[RPBE] Zn substituting for Ni at the Σ9 (221)[1-10] symmetric tilt grain boundary in CsCl-type NiAl, 1.35 solute atoms per nm² (remark: not checked against measurements; a lower structure may exist): segregation energy from the same sort of site in bulk NiAl (negative if bound) at the most stable site = -0.72 eV